DFT results

Crystal, System, Method, Remark, "Sb 3d5/2 BE (vs. E_vac of the adsorbate-free surface, one-point calibration to experiment) [eV]"
amorphous SiO2 with 4.1 OH groups/nm², "Sb atom (in C2H5OSb; bonded to O, and to 2 O of the surface) of the adsorbed product of the step O-H* + O-Sb(OEt)2* → (O)2Sb(OEt)* + EtOH (earlier: Sb(OEt)3 binds at O-H and loses OEt as EtOH), 0.69 nm⁻² coverage", r2SCAN ΔSCF on r2SCAN+rVV10 geometries, "its lab check passed, but had no case like this; one small patch, and a learned potential made the glass; the surface is metastable, as it has a lower form; its calibration, in a metal, may not carry over; the product may have lower forms; less sure, as electrons probably drifted into a level that the hole pulls down", 536.39